Cu3AlTe4 (I-42m, tetragonal), +1% uniaxial strain along [001] | r2SCAN | a: 5.882 angstrom | c lattice constant: 12.11 angstrom | ρ: 5.769 g/cm3 | mean distance to the closest neighbouring atom: 2.560 angstrom | d_min(Te–first shell): 2.548 angstrom | first-shell Te bond distance (max.): 2.634 angstrom
Ca2LiAuIn4 (Amm2, orthorhombic), on the lattice of Sr2LiAuIn4 | r2SCAN+SOC | mean density of states in a window of roughly ±0.2 eV centred on EF: 0.356 states/eV per atom
Cu5Ge (R32) | PBEsol+D3 | mean density of states in a window of roughly ±0.2 eV centred on EF: 0.281 states/eV per atom
Cd3PdGa3Sn2 (P-62m, hexagonal) | PBEsol | formation energy: -0.09 eV/atom
RbKCdTe (F-43m) | r2SCAN | stiffness matrix element C44: 11.04 GPa | Hill-averaged Poisson ratio: 0.258 | longitudinal sound velocity vl (polycrystalline): 2.604 km s⁻¹ | transverse elastic wave velocity in the polycrystal: 1.488 km s⁻¹ | Debye temperature derived from elastic moduli: 145.7 K
BaCuSO (Pmmm, orthorhombic), +1.5% uniaxial strain along [001], other dimensions held | AM05 | mean density of states in a window of roughly ±0.2 eV centred on EF: 0.455 states/eV per atom | average electron speed at the Fermi level: 4.085 10⁵ m/s
Mn4Fe8NiPt (C2) | MACE-MPA-0 (machine-learned potential) | arithmetic mean of the Voigt and Reuss shear moduli: 75.07 GPa | aggregate Young's modulus Y (VRH): 185.7 GPa | Hill-averaged Poisson ratio: 0.237 | longitudinal sound velocity vl (polycrystalline): 4.831 km s⁻¹ | transverse elastic wave velocity in the polycrystal: 2.836 km s⁻¹ | Debye temperature derived from elastic moduli: 412.4 K
Sn4Cd3PbSe2Te6 (Pm, monoclinic) | PBEsol | ρ: 7.055 g/cm3 | mean distance to the closest neighbouring atom: 3.002 angstrom | a: 7.509 angstrom | b: 4.342 angstrom | c lattice constant: 14.25 angstrom | ∠(a, c) of the conventional cell: 100.1 deg
Ag2CuAsTe4 (I-4, tetragonal) | PET-MAD-S 1.6 (machine-learned potential) | mean atomic volume: 29.9 Å^3/atom
Rb3NbO8 (I-42m, tetragonal), on the lattice of K3NbO8 | PBEsol | softest optical mode frequency at q = 0 (negative if unstable): 45.21 cm⁻¹ | mean clamped-ion dielectric constant: 3.022 | static refractive index n(0) averaged over directions: 1.738 | birefringence (ne − no): 0.001
C10H18Br2N4Te2Sn (P-1, triclinic) | r2SCAN+D3(BJ) | ρ: 2.689 g/cm3 | mean distance to the closest neighbouring atom: 1.239 angstrom | a: 7.089 angstrom | b: 7.647 angstrom | c lattice constant: 8.746 angstrom | mean radius of the first coordination shell around the tellurium site: 2.074 angstrom
ZrPd2Co (P4/mmm) | SCAN+rVV10 | net spin moment: 0.20 Bohr magnetons per atom